Y3Ir7Ga2 in R-3m, #166
functional: r²SCAN
unscreened plasma energy of the conduction electrons: 2.10 eV
smallest principal Drude plasma energy ħω_p: 2.03 eV
lowest bulk plasmon energy: 13.75 eV
negative of the ratio of the real to the imaginary part of the permittivity at 633 nm: 0.29
solar absorptance α_s (opaque): 37 %
T_vis of a 10 nm film: 17 %

CuAu3In in Pmmn, #59
functional: r²SCAN
unscreened plasma energy of the conduction electrons: 5.95 eV
smallest principal Drude plasma energy ħω_p: 5.41 eV
negative of the ratio of the real to the imaginary part of the permittivity at 633 nm: 1.5
solar absorptance α_s (opaque): 24 %
T_vis of a 10 nm film: 39 %
energy width ΔE of the hyperbolic window: 0.00 eV

TiPtZn in P-62m, #189
functional: r²SCAN
unscreened plasma energy of the conduction electrons: 2.96 eV
smallest principal Drude plasma energy ħω_p: 2.42 eV
lowest bulk plasmon energy: 13.37 eV
negative of the ratio of the real to the imaginary part of the permittivity at 633 nm: 0.01
solar absorptance α_s (opaque): 43 %
T_vis of a 10 nm film: 20 %

LiAuAl in P63/mmc
functional: r²SCAN
unscreened plasma energy of the conduction electrons: 7.37 eV
smallest principal Drude plasma energy ħω_p: 7.22 eV
lowest bulk plasmon energy: 10.87 eV
negative of the ratio of the real to the imaginary part of the permittivity at 633 nm: 1.5
solar absorptance α_s (opaque): 22 %
T_vis of a 10 nm film: 28 %

YAu2Al5 in Immm, #71
functional: r²SCAN
unscreened plasma energy of the conduction electrons: 4.69 eV
smallest principal Drude plasma energy ħω_p: 4.06 eV
lowest bulk plasmon energy: 15.23 eV
solar absorptance α_s (opaque): 38 %
T_vis of a 10 nm film: 12 %
energy width ΔE of the hyperbolic window: 0.00 eV

Ca4Au3Sn in R-3m, #166
functional: r²SCAN
unscreened plasma energy of the conduction electrons: 4.54 eV
lowest bulk plasmon energy: 11.39 eV
negative of the ratio of the real to the imaginary part of the permittivity at 633 nm: 1.4
solar absorptance α_s (opaque): 33 %
T_vis of a 10 nm film: 49 %
energy width ΔE of the hyperbolic window: 0.00 eV

Sr2RhPdIn4 in Amm2, #38
functional: r²SCAN
unscreened plasma energy of the conduction electrons: 4.29 eV
smallest principal Drude plasma energy ħω_p: 3.73 eV
lowest bulk plasmon energy: 11.27 eV
negative of the ratio of the real to the imaginary part of the permittivity at 633 nm: 0.12
solar absorptance α_s (opaque): 41 %
T_vis of a 10 nm film: 32 %

YSc5Pt6 in Cmmm, #65
functional: r²SCAN
unscreened plasma energy of the conduction electrons: 6.49 eV
smallest principal Drude plasma energy ħω_p: 6.36 eV
lowest bulk plasmon energy: 12.01 eV
negative of the ratio of the real to the imaginary part of the permittivity at 633 nm: 0.72
solar absorptance α_s (opaque): 35 %
T_vis of a 10 nm film: 51 %

SrPtSb in P63/mmc, #194
functional: r2SCAN+rVV10
unscreened plasma energy of the conduction electrons: 4.63 eV
smallest principal Drude plasma energy ħω_p: 1.79 eV
lowest bulk plasmon energy: 3.29 eV
energy width of the transparent range above the plasmon: 0.00 eV
negative of the ratio of the real to the imaginary part of the permittivity at 633 nm: 0.69
solar absorptance α_s (opaque): 51 %

MgIr2Al3 in Cmmm
functional: r²SCAN
unscreened plasma energy of the conduction electrons: 6.32 eV
smallest principal Drude plasma energy ħω_p: 5.62 eV
lowest bulk plasmon energy: 18.42 eV
negative of the ratio of the real to the imaginary part of the permittivity at 633 nm: 0.95
solar absorptance α_s (opaque): 36 %
T_vis of a 10 nm film: 64 %

TaRh2Au in P4/mmm, #123
functional: r²SCAN
unscreened plasma energy of the conduction electrons: 2.79 eV
smallest principal Drude plasma energy ħω_p: 2.47 eV
lowest bulk plasmon energy: 13.22 eV
solar absorptance α_s (opaque): 41 %
T_vis of a 10 nm film: 10 %
energy width ΔE of the hyperbolic window: 0.00 eV

Zr12AuIn3 in P4/mmm, #123
functional: r²SCAN
unscreened plasma energy of the conduction electrons: 3.16 eV
smallest principal Drude plasma energy ħω_p: 2.91 eV
lowest bulk plasmon energy: 15.79 eV
negative of the ratio of the real to the imaginary part of the permittivity at 633 nm: 0.31
solar absorptance α_s (opaque): 37 %
T_vis of a 10 nm film: 24 %

Yb2Cu2Al in Immm
functional: r²SCAN
unscreened plasma energy of the conduction electrons: 3.57 eV
smallest principal Drude plasma energy ħω_p: 3.27 eV
lowest bulk plasmon energy: 13.33 eV
negative of the ratio of the real to the imaginary part of the permittivity at 633 nm: 0.86
solar absorptance α_s (opaque): 30 %
T_vis of a 10 nm film: 30 %

Y2Pd3Si2 in C2/m, #12
functional: r²SCAN
unscreened plasma energy of the conduction electrons: 3.56 eV
smallest principal Drude plasma energy ħω_p: 2.20 eV
lowest bulk plasmon energy: 16.18 eV
solar absorptance α_s (opaque): 46 %
T_vis of a 10 nm film: 30 %
energy width ΔE of the hyperbolic window: 0.00 eV

Sc5MoRu6 in Immm, #71
functional: r²SCAN
unscreened plasma energy of the conduction electrons: 5.26 eV
smallest principal Drude plasma energy ħω_p: 4.98 eV
lowest bulk plasmon energy: 11.23 eV
solar absorptance α_s (opaque): 43 %
T_vis of a 10 nm film: 19 %
energy width ΔE of the hyperbolic window: 0.00 eV

Ti3N2S in P63/mmc, #194
functional: r²SCAN
unscreened plasma energy of the conduction electrons: 3.04 eV
smallest principal Drude plasma energy ħω_p: 2.86 eV
lowest bulk plasmon energy: 13.08 eV
negative of the ratio of the real to the imaginary part of the permittivity at 633 nm: 1.4
solar absorptance α_s (opaque): 29 %
T_vis of a 10 nm film: 37 %